Crystal & Space group & System & Method & Result \\
\hline
lithium strontium magnesium nitride (LiSrMgN$_2$) & P3m1, #156 & - & r²SCAN+rVV10 & net spin moment 0.20 Bohr magnetons per atom \\
δ-AlO(OH) & Pmn2$_1$, #31 & - & HSE06 hybrid DFT & calculated smallest direct gap 7.86 eV \\
ytterbium tantalum oxide (YbTaO$_3$) & Pnma, #62 & - & r2SCAN meta-GGA & calculated band-gap energy 0.00 eV \\
PaTaO5 & C2/c & metal: Li, role: anode & r2SCAN meta-GGA & mean Li half-cell voltage on discharge to 0.05 V 0.53 V; lithium storage capacity with a lower cutoff voltage of 0.05 V 545 mAh/g; volume change on Li uptake down to 0.05 V 63 % \\
CaMgNiH4 & P213 & - & r²SCAN+rVV10 & E$_{form}$ -0.48 eV per atom \\
lithium copper sulfide (Li$_3$CuS$_2$) & Ibam, #72 & - & an optimally tuned hybrid (PBE-based) & tuned short-range Fock exchange fraction α 27.9 %; position variance ⟨r²⟩ − ⟨r⟩² of the tuning Wannier function 0.62 Å² \\
Ba-Ni-Ga compound BaNi$_2$Ga$_2$ & Cmcm, #63 & - & r²SCAN+rVV10 & atomic volume 20.5 Å³ per atom \\
Mn2OsPt & I4/mmm & - & DFT (PBE) & E$_{form}$ -0.17 eV per atom \\